gas-phase reaction Pb(OH)3 → Pb(OH)2 + OH; PBE0-D3(BJ); initial-state Pb-O bond length for the ligand that is lost 2.096 Å; total Wiberg-Mayer bond order to the leaving ligand 0.76; relaxed force constant of the breaking bond 187 N/m; net charge on the dissociating ligand in the undissociated reactant from Bader analysis -0.52 e; vertical electronic dissociation energy (unrelaxed fragments) 124 kJ/mol